{"compound": "interstitial H in amorphous In-Al-Zn oxide (In:Al:Zn = 3:1:2)", "method": "DD-PBE0", "remark": "a learned potential made the glass; the activation energy is too high, to judge by measurements on In-Ga-Zn oxides", "σ_Em,LR over samples, from the deepest site, q = +1 [eV]": 0.16}
{"compound": "H_i defect in amorphous Ga-Zn oxide, cation ratio Ga:Zn = 1:5", "method": "DD-PBE0", "remark": "a learned potential made the glass; the activation energy is too high, to judge by measurements", "σ_Em,LR over samples, from the deepest site, q = +1 [eV]": 0.24}